First-principles data

Crystal & Symmetry & Method & Net magnetic moment [μB/atom] \\
\hline
Ti2S3 & P-31c & r²SCAN & 0.0 \\